{"formula": "c-BN(111)B grown on CaCO₃(0001)", "xc": "r²SCAN+rVV10", "minimum interfacial distance [Å]": 1.51}
{"formula": "Sc6SiS4", "sg": "Cmcm", "xc": "r²SCAN", "remark": "the crystal is unstable", "energy released on reaction with solid magnesium [eV per Mg atom]": 0.42}
{"formula": "ZrCoZn", "sg": "#74", "xc": "r²SCAN", "bulk modulus [GPa]": 123}
{"formula": "Sc on InGaP2(001)", "xc": "r²SCAN with HSE06 band edges", "remark": "this method failed a lab check: a barrier's change between two contacts on one III–V crystal; this method failed a lab check: a barrier's change between two nitrides or other such compounds on Si or Ge", "electron injection barrier [eV]": 0.605, "hole injection barrier [eV]": 1.13}